## K3AlF6 (space group I4/m)
HSE06 results
magnetic moment per atom: 0.00 μ_B/atom

## Mn2GeO4 (space group Fddd)
r2SCAN+U results
magnetic moment per atom: 0.00 μ_B/atom

## ZrTiSi (space group P-62m)
PBE results
magnetic moment per atom: 0.00 μ_B/atom

## MnFe2Sb3O12 (space group I41md)
r2SCAN+U results
magnetic moment per atom: 0.22 μ_B/atom

## LiBaBi (space group P-62m)
r2SCAN+rVV10 results
magnetic moment per atom: 0.00 μ_B/atom

## K2HfSe3 (space group Cmcm)
PBE results
magnetic moment per atom: 0.00 μ_B/atom

## Li2Sn (space group P-3m1)
r²SCAN results
magnetic moment per atom: 0.00 μ_B/atom

## Rb2MgCdBr6 (space group P4/m)
r²SCAN results
magnetic moment per atom: 0.00 μ_B/atom

## LiTaF6 (space group R-3)
r2SCAN0 results
magnetic moment per atom: 0.00 μ_B/atom

## WF3 (space group R-3c)
r2SCAN+U+rVV10 results
magnetic moment per atom: 0.00 μ_B/atom

## LiMn3O6 (space group C2/m)
r2SCAN+U results
magnetic moment per atom: 0.00 μ_B/atom

## MnF3 (space group I4122)
r2SCAN+U results
magnetic moment per atom: 0.00 μ_B/atom

## Sr3PbI4F4 (space group P4mm)
HSE06+D3 results
magnetic moment per atom: 0.00 μ_B/atom

## Cr5F12 (space group P-1)
r²SCAN results
magnetic moment per atom: 0.00 μ_B/atom

## SmIn6Sb (space group Cmcm)
r²SCAN results
remark: 4f moments left out
magnetic moment per atom: 0.00 μ_B/atom

## CdRe2O8 (space group P-3m1)
r2SCANh results
magnetic moment per atom: 0.00 μ_B/atom

## Cr4Ti4N7 (space group P4/mmm)
r²SCAN results
magnetic moment per atom: 0.00 μ_B/atom

## Tl2PdSe2 (space group Pbam)
r²SCAN results
magnetic moment per atom: 0.00 μ_B/atom

## MgMn2As2 (space group P-3m1)
r2SCAN+rVV10 results
magnetic moment per atom: 0.00 μ_B/atom

## Ba5PtTlGa (space group Fmmm)
PBE results
magnetic moment per atom: 0.00 μ_B/atom

## Ca3Cu3ZnGa (space group Cmc21)
PBE results
magnetic moment per atom: 0.00 μ_B/atom

## cubic Zn2Ti3O8
r²SCAN results
magnetic moment per atom: 0.00 μ_B/atom

## BaAl2TeSe3 (space group Aem2)
HSEsol results
magnetic moment per atom: 0.00 μ_B/atom

## Ruddlesden–Popper Cs2PbBr4
r2SCAN+rVV10 results
magnetic moment per atom: 0.00 μ_B/atom

## AgPdCrF6 (space group P42nm)
r2SCAN+U results
magnetic moment per atom: 0.00 μ_B/atom

## kieserite-type FeSO4·H2O
r²SCAN results
magnetic moment per atom: 0.00 μ_B/atom

## BeF2 (space group Imm2)
PBE results
magnetic moment per atom: 0.00 μ_B/atom

## MgCdB2O5 (space group P1)
r²SCAN results
magnetic moment per atom: 0.00 μ_B/atom

## Sc3Al2N4 (space group R-3m)
r²SCAN results
magnetic moment per atom: 0.00 μ_B/atom

## HoV2B6 (space group P6/mmm)
PBE results
remark: 4f moments left out
magnetic moment per atom: 0.00 μ_B/atom

## Pd3PbBiS2 (space group R-3m)
r²SCAN results
magnetic moment per atom: 0.00 μ_B/atom

## MgFeP8 (space group P-1)
r2SCAN+rVV10 results
magnetic moment per atom: 0.00 μ_B/atom